First-principles data

rev-vdW-DF2 predicts that Co(CH₃N(CH₃)CH₂CHN(CH₃)CH₃)Cl₂ on the Co/Si-terminated CoSi₂(110) surface (remark: some starts fell apart, so it may be short-lived) has an adsorbate C–C bond length of 1.51 angstrom, a d_Co–N of the adsorbed species of 2.06 angstrom and a d_max(Co-Cl) within the adsorbate of 2.54 angstrom.